Simulation summary

r²SCAN gives an In atom (with a share of the trapped electrons; neighbours O at 2.19, 2.28, 2.39 and 2.47 Å; nearest metal In at 2.80 Å; 2.52 Å from the defect) at interstitial H (charge -1; as a hydroxyl; nearest metals Zn at 2.2 Å, In at 2.5 Å, In at 2.6 Å, Ga at 2.7 Å and Zn at 2.7 Å) in amorphous mixed oxide of indium, gallium and zinc in the atomic proportions 2:2:1 (remark: a learned potential made the glass; metals trap two of the electrons, and in HSE06 such forms are almost never as stable as charge +1; includes a lasting rearrangement of the glass) a s-electron gain inside the atomic sphere vs. the same atom with no defect of 0.25.
r²SCAN gives a Ga atom (with a share of the trapped electrons; neighbours O at 1.84, 1.88 and 2.00 Å; nearest metal Zn at 2.49 Å; 2.49 Å from the defect) at interstitial H (charge -1; as a hydroxyl; nearest metals Ga at 2.5 Å, Ga at 2.5 Å, Zn at 2.6 Å, Zn at 2.7 Å and Ga at 3.1 Å) in amorphous gallium zinc oxide with an atomic Ga:Zn ratio of 2:1 (remark: a learned potential made the glass; metals trap two of the electrons, and in HSE06 such forms are almost never as stable as charge +1; includes a lasting rearrangement of the glass) a s-electron gain inside the atomic sphere vs. the same atom with no defect of 0.08.
r²SCAN gives an In atom (with a share of the trapped electrons; neighbours O at 2.02, 2.12 and 2.19 Å; nearest metal Ga at 2.54 Å; 2.08 Å from the defect) at an O vacancy (charge 0; the missing O was bonded to 1 In and 2 Ga; nearest metals Ga at 1.4 Å, Ga at 2.0 Å, In at 2.1 Å, Ga at 3.4 Å and Ga at 3.4 Å) in amorphous indium gallium oxide with an atomic In:Ga ratio of 1:2 (remark: a learned potential made the glass) a s-electron gain inside the atomic sphere vs. the same atom with no defect of 0.16.
r²SCAN predicts that an In atom (with a share of the trapped electrons; neighbours O at 2.16, 2.18, 2.19 and 2.38 Å; nearest metal In at 2.86 Å; 2.07 Å from the defect) at an O vacancy holding one H (charge -1; as H on metal; the missing O was bonded to 1 In, 1 Ga and 2 Zn; nearest metals In at 1.7 Å, In at 2.1 Å, Zn at 2.2 Å, Ga at 2.7 Å and Zn at 3.2 Å) in amorphous mixed oxide of indium, gallium and zinc in the atomic proportions 1:1:2 (remark: a learned potential made the glass; metals trap two of the electrons, and in HSE06 such forms are almost never as stable as charge +1; includes a lasting rearrangement of the glass) has a s-electron gain inside the atomic sphere vs. the same atom with no defect of 0.10.
r²SCAN gives a Ga atom (with a share of the trapped electrons; neighbours O at 1.85, 1.90 and 1.90 Å; nearest metal Ga at 2.58 Å; 1.67 Å from the defect) at an O vacancy (charge 0; the missing O was bonded to 3 Ga; nearest metals Ga at 1.5 Å, Ga at 1.7 Å, Ga at 2.2 Å, Ga at 3.3 Å and Ga at 3.5 Å) in amorphous Ga2O3 (remark: a learned potential made the glass) a s-electron gain inside the atomic sphere vs. the same atom with no defect of 0.06.
r²SCAN predicts that a Zn atom (with a share of the trapped electrons; neighbours O at 1.96, 1.99 and 2.30 Å; nearest metal Zn at 2.42 Å; 3.77 Å from the defect) at interstitial H (charge -1; as a hydroxyl; nearest metals Zn at 2.6 Å, In at 2.7 Å, In at 2.7 Å, In at 2.8 Å and Zn at 3.0 Å) in amorphous mixed oxide of indium, gallium and zinc in the atomic proportions 2:1:2 (remark: a learned potential made the glass; metals trap two of the electrons, and in HSE06 such forms are almost never as stable as charge +1; includes a lasting rearrangement of the glass) has a s-electron gain inside the atomic sphere vs. the same atom with no defect of 0.07.
r²SCAN gives a Zn atom (with a share of the trapped electrons; neighbours O at 2.03, 2.03 and 2.30 Å; nearest metal Ga at 2.55 Å; 5.51 Å from the defect) at interstitial H (charge -1; as a hydroxyl; nearest metals Zn at 2.5 Å, Zn at 2.5 Å, Ga at 2.7 Å, In at 2.9 Å and Ga at 3.0 Å) in non-crystalline InGaZnO<sub>4</sub> (remark: a learned potential made the glass; it may ionize in a larger cell; metals trap two of the electrons, and in HSE06 such forms are almost never as stable as charge +1) a s-electron gain inside the atomic sphere vs. the same atom with no defect of 0.06.
r²SCAN predicts that an In atom (with a share of the trapped electrons; neighbours O at 2.15 and 2.26 Å; nearest metal Ga at 2.87 Å; 3.63 Å from the defect) at an O vacancy holding one H (charge -1; as H on metal; the missing O was bonded to 3 In; nearest metals In at 1.6 Å, In at 2.1 Å, Ga at 3.1 Å, In at 3.5 Å and In at 3.6 Å) in amorphous indium gallium oxide with an atomic In:Ga ratio of 1:1 (remark: a learned potential made the glass; it may ionize in a larger cell; metals trap two of the electrons, and in HSE06 such forms are almost never as stable as charge +1) has a s-electron gain inside the atomic sphere vs. the same atom with no defect of 0.40.
r²SCAN predicts that an In atom (with a share of the trapped electrons; neighbours O at 2.12, 2.19, 2.21 and 2.30 Å; nearest metal In at 2.99 Å; 3.92 Å from the defect) at interstitial H (charge -1; as a hydroxyl; nearest metals In at 2.6 Å, In at 2.7 Å, In at 2.7 Å, In at 3.2 Å and In at 3.2 Å) in amorphous In2O3 (remark: a learned potential made the glass; it may ionize in a larger cell; metals trap two of the electrons, and in HSE06 such forms are almost never as stable as charge +1; includes a lasting rearrangement of the glass) has a s-electron gain inside the atomic sphere vs. the same atom with no defect of 0.13.
r²SCAN predicts that a Zn atom (with a share of the trapped electrons; neighbours O at 1.92 and 1.93 Å; nearest metal Zn at 2.44 Å; 4.16 Å from the defect) at interstitial H (charge -1; as a hydroxyl; nearest metals Ga at 2.4 Å, Zn at 2.4 Å, Zn at 2.7 Å, Zn at 3.1 Å and Zn at 3.2 Å) in amorphous gallium zinc oxide with an atomic Ga:Zn ratio of 1:1 (remark: a learned potential made the glass; metals trap two of the electrons, and in HSE06 such forms are almost never as stable as charge +1; includes a lasting rearrangement of the glass) has a s-electron gain inside the atomic sphere vs. the same atom with no defect of 0.07.
r²SCAN gives an In atom (with a share of the trapped electrons; neighbours O at 2.25, 2.25, 2.30 and 2.39 Å; nearest metal In at 3.01 Å; 3.86 Å from the defect) at interstitial H (charge -1; as a hydroxyl; nearest metals Ga at 2.5 Å, Zn at 2.7 Å, In at 2.7 Å, Zn at 3.1 Å and In at 3.2 Å) in amorphous mixed oxide of indium, gallium and zinc in the atomic proportions 4:1:1 (remark: a learned potential made the glass; it may ionize in a larger cell; metals trap two of the electrons, and in HSE06 such forms are almost never as stable as charge +1) a s-electron gain inside the atomic sphere vs. the same atom with no defect of 0.19.
r²SCAN gives an In atom (with a share of the trapped electrons; neighbours O at 2.12, 2.17, 2.33, 2.38 and 2.53 Å; nearest metal Zn at 2.70 Å; 2.52 Å from the defect) at interstitial H (charge -1; as a hydroxyl; nearest metals Ga at 2.3 Å, Ga at 2.4 Å, Ga at 2.5 Å, In at 2.5 Å and In at 2.8 Å) in amorphous mixed oxide of indium, gallium and zinc in the atomic proportions 2:3:1 (remark: a learned potential made the glass; it may ionize in a larger cell; metals trap two of the electrons, and in HSE06 such forms are almost never as stable as charge +1) a s-electron gain inside the atomic sphere vs. the same atom with no defect of 0.14.
r²SCAN predicts that an In atom (with a share of the trapped electrons; neighbours O at 2.14, 2.16, 2.20 and 2.42 Å; nearest metal In at 2.80 Å; 2.84 Å from the defect) at interstitial H (charge -1; as a hydroxyl; nearest metals In at 2.5 Å, In at 2.8 Å, In at 2.8 Å, In at 3.1 Å and In at 3.4 Å) in amorphous indium zinc oxide with an atomic In:Zn ratio of 2:1 (remark: a learned potential made the glass; metals trap two of the electrons, and in HSE06 such forms are almost never as stable as charge +1; includes a lasting rearrangement of the glass) has a s-electron gain inside the atomic sphere vs. the same atom with no defect of 0.11.
r²SCAN predicts that a Zn atom (with a share of the trapped electrons; neighbours O at 1.86, 1.87 and 1.95 Å; nearest metal Zn at 3.09 Å; 2.55 Å from the defect) at an O vacancy (charge 0; the missing O was bonded to 1 In and 3 Zn; nearest metals In at 1.3 Å, Zn at 1.7 Å, Zn at 2.4 Å, Zn at 2.6 Å and Zn at 3.5 Å) in amorphous indium zinc oxide with an atomic In:Zn ratio of 1:2 (remark: a learned potential made the glass) has a s-electron gain inside the atomic sphere vs. the same atom with no defect of 0.05.
r²SCAN gives an In atom (with a share of the trapped electrons; neighbours O at 2.12, 2.23, 2.29 and 2.51 Å; H at 2.33 Å; nearest metal In at 2.98 Å; 2.1 Å from the defect) at an O vacancy holding one H (charge -1; as H on metal; the missing O was bonded to 2 In and 1 Zn; nearest metals Zn at 1.8 Å, In at 2.1 Å, In at 2.3 Å, In at 3.3 Å and In at 3.4 Å) in amorphous mixed oxide of indium, gallium and zinc in the atomic proportions 2:1:3 (remark: a learned potential made the glass; metals trap two of the electrons, and in HSE06 such forms are almost never as stable as charge +1; includes a lasting rearrangement of the glass) a s-electron gain inside the atomic sphere vs. the same atom with no defect of 0.14.
r²SCAN predicts that an In atom (with a share of the trapped electrons; neighbours O at 2.18, 2.19, 2.28, 2.31 and 2.52 Å; nearest metal In at 2.91 Å; 1.89 Å from the defect) at an O vacancy holding one H (charge -1; as H on metal; the missing O was bonded to 2 In, 1 Ga and 1 Zn; nearest metals In at 1.8 Å, In at 1.9 Å, In at 2.7 Å, In at 3.3 Å and Ga at 3.6 Å) in amorphous mixed oxide of indium, gallium and zinc in the atomic proportions 5:1:3 (remark: a learned potential made the glass; it may ionize in a larger cell; metals trap two of the electrons, and in HSE06 such forms are almost never as stable as charge +1) has a s-electron gain inside the atomic sphere vs. the same atom with no defect of 0.12.
r²SCAN gives an In atom (with a share of the trapped electrons; neighbours O at 2.04, 2.13, 2.21 and 2.25 Å; nearest metal In at 2.81 Å; 2.24 Å from the defect) at an O vacancy (charge 0; the missing O was bonded to 4 In; nearest metals In at 2.2 Å, In at 2.2 Å, In at 2.4 Å, In at 2.4 Å and In at 3.1 Å) in amorphous mixed oxide of indium, gallium and zinc in the atomic proportions 4:2:3 (remark: a learned potential made the glass) a s-electron gain inside the atomic sphere vs. the same atom with no defect of 0.13.
r²SCAN gives a Zn atom (with a share of the trapped electrons; neighbours O at 1.94, 1.96 and 2.03 Å; nearest metal In at 2.64 Å; 2.23 Å from the defect) at an O vacancy (charge 0; the missing O was bonded to 2 In and 2 Zn; nearest metals In at 1.4 Å, Zn at 2.2 Å, Zn at 2.6 Å, Zn at 2.6 Å and In at 2.7 Å) in amorphous mixed oxide of indium, gallium and zinc in the atomic proportions 5:1:6 (remark: a learned potential made the glass) a s-electron gain inside the atomic sphere vs. the same atom with no defect of 0.06.
r²SCAN gives an In atom (with a share of the trapped electrons; neighbours O at 2.15, 2.21, 2.21 and 2.25 Å; nearest metal In at 3.01 Å; 1.31 Å from the defect) at an O vacancy (charge 0; the missing O was bonded to 3 In; nearest metals In at 1.3 Å, In at 1.9 Å, In at 2.6 Å, In at 3.6 Å and Zn at 3.8 Å) in amorphous In-Ga-Zn oxide (In:Ga:Zn = 3:1:2) (remark: a learned potential made the glass) a s-electron gain inside the atomic sphere vs. the same atom with no defect of 0.13.
r²SCAN predicts that an In atom (with a share of the trapped electrons; neighbours O at 2.15, 2.23 and 2.29 Å; nearest metal Zn at 2.72 Å; 3.75 Å from the defect) at interstitial H (charge -1; as a hydroxyl; nearest metals Zn at 2.5 Å, In at 2.6 Å, In at 2.7 Å, In at 3.4 Å and In at 3.6 Å) in amorphous mixed oxide of indium, gallium and zinc in the atomic proportions 10:1:1 (remark: a learned potential made the glass; it may ionize in a larger cell; metals trap two of the electrons, and in HSE06 such forms are almost never as stable as charge +1; includes a lasting rearrangement of the glass) has a s-electron gain inside the atomic sphere vs. the same atom with no defect of 0.27.
r²SCAN predicts that a Zn atom (with a share of the trapped electrons; neighbours O at 1.96 and 1.97 Å; nearest metal Zn at 2.42 Å; 1.66 Å from the defect) at an O vacancy holding one H (charge -1; as H on metal; the missing O was bonded to 4 Zn; nearest metals Zn at 1.5 Å, Zn at 1.7 Å, In at 2.1 Å, Zn at 2.7 Å and Zn at 3.3 Å) in amorphous mixed oxide of indium, gallium and zinc in the atomic proportions 1:1:4 (remark: a learned potential made the glass; it may ionize in a larger cell; metals trap two of the electrons, and in HSE06 such forms are almost never as stable as charge +1) has a s-electron gain inside the atomic sphere vs. the same atom with no defect of 0.16.
r²SCAN predicts that a Ga atom (with a share of the trapped electrons; neighbours O at 1.86, 1.88 and 1.89 Å; nearest metal Ga at 2.56 Å; 1.65 Å from the defect) at an O vacancy (charge 0; the missing O was bonded to 4 Ga; nearest metals Ga at 1.3 Å, Ga at 1.6 Å, Ga at 2.3 Å, Ga at 2.3 Å and Ga at 3.4 Å) in amorphous In-Ga oxide (In:Ga = 1:5) (remark: a learned potential made the glass) has a s-electron gain inside the atomic sphere vs. the same atom with no defect of 0.07.
r²SCAN gives an In atom (with a share of the trapped electrons; neighbours O at 2.13, 2.14, 2.34 and 2.39 Å; nearest metal Ga at 2.68 Å; 1.66 Å from the defect) at an O vacancy (charge 0; the missing O was bonded to 1 In and 2 Ga; nearest metals Ga at 1.6 Å, In at 1.7 Å, Ga at 2.4 Å, Zn at 2.6 Å and In at 3.4 Å) in amorphous mixed oxide of indium, gallium and zinc in the atomic proportions 3:1:1 (remark: a learned potential made the glass) a s-electron gain inside the atomic sphere vs. the same atom with no defect of 0.12.
r²SCAN gives an In atom (with a share of the trapped electrons; neighbours O at 2.16, 2.18, 2.19, 2.23 and 2.65 Å; nearest metal In at 2.83 Å; 5.0 Å from the defect) at interstitial H (charge -1; as a hydroxyl; nearest metals Zn at 2.3 Å, In at 2.6 Å, In at 2.7 Å, In at 3.0 Å and In at 3.0 Å) in amorphous In-Ga-Zn oxide (In:Ga:Zn = 2:1:1) (remark: a learned potential made the glass; it may ionize in a larger cell; metals trap two of the electrons, and in HSE06 such forms are almost never as stable as charge +1) a s-electron gain inside the atomic sphere vs. the same atom with no defect of 0.05.